Simulation summary

Compound; Space group; Case; Theory; Result; experimental value
scandium iridium oxide (Sc2IrO6); No. 136; -; Boltzmann equation in r2SCAN; "ratio of coherence conductivity κc to total lattice thermal conductivity κL at room temperature (BTE with the r2SCAN functional) 3.00 %; average frequency-normalised phonon linewidth at room temperature (Boltzmann transport, r2SCAN) 1.60 %"; -
η2-AlCu; -; (31-3) surface; r2SCAN; E_vac − EF 4.66 eV; -
CaGa4O7; C2/c; -; r2SCAN; lattice contribution to the thermal conductivity at room temperature, maximized over direction (Boltzmann equation, r2SCAN functional) 9.57 W m-1 K-1; -
half-Heusler ZrNiSn; F-43m; -; r2SCAN+rVV10; "κph,a (300 K, r2SCAN BTE) 18.44 W m-1 K-1; r2SCAN lattice thermal conductivity κL in the b direction at room temperature from the phonon Boltzmann equation 18.44 W m-1 K-1; c-axis lattice thermal conductivity at room temperature from the Boltzmann transport equation with r2SCAN 18.44 W m-1 K-1; κ-weighted median phonon MFP (r2SCAN, BTE, 300 K) 48.4 nm; lattice contribution to the thermal conductivity at room temperature (directional average, single isotope per element, r2SCAN + BTE) 20.54 W m-1 K-1; four-phonon contribution to the total scattering rate of heat-carrying phonons at room temperature (dispersion-corrected r2SCAN) 3.88 %"; thermal conductivity 11.14 W/(m K) (half-Heusler, 298 K), thermal conductivity 9 W/(m K) (MgAgAs type, 298 K, approximate value)
rubidium indium telluride (Rb2InTe2); No. 14; -; r2SCAN+rVV10; V/N 42.7 Å³/atom; -
Sr-Ca-Sn compound SrCaSn; No. 62; -; the Wannier-Mott model (on r2SCAN's masses and permittivity); "Wannier-Mott exciton binding energy 0.013 eV; exciton radius in the hydrogenic Wannier-Mott model 42.4 Å"; -
V-Mo compound VMo3; No. 225; (221) surface; r2SCAN; E_surf 3.30 J/m^2; -
manganese cobalt germanide (Mn6Co5Ge); No. 156; (01-13) surface; r2SCAN; E_surf 2.28 J/m^2; -
C5N4; No. 217; (110) surface; r2SCAN; E_surf 0.07 J/m^2; -
Mn-Ga compound Mn5Ga; No. 65; -; r2SCAN; bulk modulus B0 86 GPa; -
strontium calcium oxide (Sr3CaO4); No. 65; -; r2SCAN+rVV10; V/N 16.2 Å³/atom; -
magnesium phosphide (MgP2); No. 33; -; r2SCAN; bulk modulus B0 59 GPa; -
wurtzite-stannite copper zinc silicon sulfide; -; -; HSE06; "computed minimum direct energy gap 2.64 eV; density 3.95 g/cm³; ΔE vs. competing phases -24 meV/atom"; smallest direct gap 3.32 eV (wurtz-stannite, 300 K), density 3.94 g/cm³ (orthorhombic wurtz-stannite, observed)
orthorhombic distrontium silicide; -; carriers: both; full matrix elements in PBEsol, on HSE06's bands; mobility of electrons from a full-matrix-element calculation 250 cm² V⁻¹ s⁻¹; -
Sb2S3; R-3m; -; rev-vdW-DF2; density 4.62 g/cm³; Sb2S3 (stibnite, Pnma): density 4.56 g/cm³
ScHf2N3; P-3m1; -; the Boltzmann equation for a metal (on r2SCAN's electron-phonon coupling, with PBEsol's spin-orbit correction); "r2SCAN electron mean free path at room temperature, including any spin-orbit correction 6.7 nm; phonon-limited electrical resistivity at room temperature (r2SCAN, including any spin-orbit correction) 15.10 uOhm cm; line resistivity at 8 nm linewidth and 300 K (square cross-section, r2SCAN with any spin-orbit coupling correction) 24.9 uOhm cm; Drude scattering time τ at room temperature 6.49 fs; resistivity anisotropy ρ_max/ρ_min (r2SCAN, with any spin-orbit correction) 1.14; lowest principal value of ρe-ph at room temperature from r2SCAN with any correction for spin-orbit interaction 14.49 uOhm cm"; -